Formula	Symmetry	Theory	Result
ScRuIr2B	P4/mmm, no. 123	r²SCAN	interband ε_2 at 0.5 eV 16; interband ε_2 at 0.75 eV 21; interband ε_2 at 1 eV 20; interband ε_2 at 1.25 eV 13; interband ε_2 at 1.5 eV 12; interband ε_2 at 2 eV 14
Mg5PdPb	P4/mmm, no. 123	r²SCAN	interband ε_2 at 3 eV 11; interband ε_2 at 5 eV 3.0
YbAu2In4	P21/m	r²SCAN	interband ε_2 at 3 eV 15; interband ε_2 at 5 eV 3.5
Ag4Cl5	P-1, no. 2	r²SCAN+rVV10	interband ε_2 at 3 eV 0.22; interband ε_2 at 5 eV 2.7
HfTi2Pd	P4mm, no. 99	r²SCAN	interband ε_2 at 3 eV 14; interband ε_2 at 5 eV 9.2
MgIr2Ge2	P4/nmm	r²SCAN	interband ε_2 at 0.5 eV 39; interband ε_2 at 0.75 eV 36; interband ε_2 at 1 eV 26; interband ε_2 at 1.25 eV 29; interband ε_2 at 1.5 eV 28; interband ε_2 at 2 eV 20
ZrAg9	C2/m	r²SCAN	interband ε_2 at 0.5 eV 47; interband ε_2 at 0.75 eV 51; interband ε_2 at 1 eV 43; interband ε_2 at 1.25 eV 34; interband ε_2 at 1.5 eV 29; interband ε_2 at 2 eV 23
La2Ga3Si2	C2/m, no. 12	r²SCAN	interband ε_2 at 0.5 eV 53; interband ε_2 at 0.75 eV 54; interband ε_2 at 1 eV 48; interband ε_2 at 1.25 eV 41; interband ε_2 at 1.5 eV 35; interband ε_2 at 2 eV 26
Zr6CoPd2	P-62m, no. 189	r²SCAN	interband ε_2 at 0.5 eV 152; interband ε_2 at 0.75 eV 73; interband ε_2 at 1 eV 45; interband ε_2 at 1.25 eV 33; interband ε_2 at 1.5 eV 30; interband ε_2 at 2 eV 23
ZnInAl	Pm	r²SCAN	interband ε_2 at 0.5 eV 99; interband ε_2 at 0.75 eV 83; interband ε_2 at 1 eV 74; interband ε_2 at 1.25 eV 58; interband ε_2 at 1.5 eV 42; interband ε_2 at 2 eV 35
Pd5GaP	P4/mmm, no. 123	r²SCAN	interband ε_2 at 0.5 eV 13; interband ε_2 at 0.75 eV 22; interband ε_2 at 1 eV 52; interband ε_2 at 1.25 eV 57; interband ε_2 at 1.5 eV 36; interband ε_2 at 2 eV 31
Sr3Pt8Au	R3m	r²SCAN	interband ε_2 at 3 eV 13; interband ε_2 at 5 eV 5.5